Simulation summary

* HfO2 (Pca21), Sr on Hf's site next to Ta on Hf's site, in its lowest form at each charge: r2SCAN (remark: the supercell may bias an open shell's anisotropy; not checked against measurements) biaxial strain coefficient of the formation energy ((001) plane, tensile strain positive) in charge state -2, Fermi energy at the valence-band maximum -233 meV/%, strain coefficient of the formation energy for uniaxial stress along [100], tension positive, charge state q = -2, E$_{F}$ = VBM -19 meV/%
* sphalerite-type cadmium telluride, Te-site Cl, minimum-energy configuration at every charge state: HSE06 (remark: not checked against measurements) biaxial strain coefficient of the formation energy ((001) plane, tensile strain positive) in charge state +1, Fermi energy at the valence-band maximum -1 meV/%, strain coefficient of the formation energy for uniaxial stress along [110], tension positive, charge state q = +1, E$_{F}$ = VBM 0 meV/%
* β-Ga2O3 (C2/m), Li on Ga's site next to Zn on Ga's site, in its lowest form at each charge: DD-r2SCAN (remark: the pair may not be bound; the supercell may bias an open shell's anisotropy; not checked against measurements) biaxial strain coefficient of the formation energy ((001) plane, tensile strain positive) in charge state -2, Fermi energy at the valence-band maximum -127 meV/%, strain coefficient of the formation energy for uniaxial stress along [100], tension positive, charge state q = -2, E$_{F}$ = VBM -29 meV/%
* MgO (Fm-3m), Li on Mg's site next to Ti on Mg's site, in its lowest form at each charge: DD-r2SCAN (remark: the supercell may bias an open shell's anisotropy; not checked against measurements) lower bound over defect orientations of the formation energy change per unit tensile biaxial strain in the (001) plane, charge -1, Fermi level at VBM -79 meV/%, (dE_f/dε_∥)_max over orientations, (001) biaxial strain, tension positive, q = -1, E$_{F}$ = E$_{VBM}$ -44 meV/%, lowest slope of formation energy vs. tensile strain among defect orientations, uniaxial stress along [110], charge -1, Fermi level at the valence band maximum -37 meV/%, maximum strain derivative of the defect formation energy over orientations, uniaxial tension along [110], charge state -1, Fermi level at the VBM -17 meV/%
* monoclinic zirconia (P2$_{1}$/c, monoclinic), Zr-site Nb next to an O vacancy, minimum-energy configuration at every charge state: DD-r2SCAN (remark: the supercell may bias an open shell's anisotropy; not checked against measurements) rate of change of formation energy with (001) in-plane biaxial tensile strain at charge 0 39 meV/%, formation energy change per unit tensile strain under [100] uniaxial stress, defect charge 0 10 meV/%
* β-silicon nitride (P6$_{3}$/m, hexagonal), Si-site Al next to Si-site Al, minimum-energy configuration at every charge state: r2SCAN (remark: the supercell may bias an open shell's anisotropy; not checked against measurements) biaxial strain coefficient of the formation energy ((001) plane, tensile strain positive) in charge state -1, Fermi energy at the valence-band maximum -254 meV/%, lowest slope of formation energy vs. tensile strain among defect orientations, uniaxial stress along [100], charge -1, Fermi level at the valence band maximum -99 meV/%, maximum strain derivative of the defect formation energy over orientations, uniaxial tension along [100], charge state -1, Fermi level at the VBM -60 meV/%
* hafnon (hafnium silicate), Si-site P next to Hf-site Y, minimum-energy configuration at every charge state: HSE06 (remark: the supercell may bias an open shell's anisotropy; not checked against measurements) biaxial strain coefficient of the formation energy ((001) plane, tensile strain positive) in charge state +1, Fermi energy at the valence-band maximum -223 meV/%, lowest slope of formation energy vs. tensile strain among defect orientations, uniaxial stress along [100], charge +1, Fermi level at the valence band maximum -126 meV/%, maximum strain derivative of the defect formation energy over orientations, uniaxial tension along [100], charge state +1, Fermi level at the VBM -86 meV/%
* rutile SnO2 (P42/mnm), Ni on Sn's site, in its lowest form at each charge: HSE06 (remark: the spin is unsure; the supercell may bias an open shell's anisotropy; not checked against measurements) biaxial strain coefficient of the formation energy ((001) plane, tensile strain positive) in charge state -1, Fermi energy at the valence-band maximum 58 meV/%, strain coefficient of the formation energy for uniaxial stress along [100], tension positive, charge state q = -1, E$_{F}$ = VBM 12 meV/%
* α-calcium fluoride, Ca-site La next to Ca-site Na, minimum-energy configuration at every charge state: r2SCAN (remark: the supercell may bias an open shell's anisotropy; not checked against measurements) lower bound over defect orientations of the formation energy change per unit tensile biaxial strain in the (001) plane, charge -1, Fermi level at VBM -146 meV/%, (dE_f/dε_∥)_max over orientations, (001) biaxial strain, tension positive, q = -1, E$_{F}$ = E$_{VBM}$ -116 meV/%, lowest slope of formation energy vs. tensile strain among defect orientations, uniaxial stress along [110], charge -1, Fermi level at the valence band maximum -46 meV/%, maximum strain derivative of the defect formation energy over orientations, uniaxial tension along [110], charge state -1, Fermi level at the VBM -27 meV/%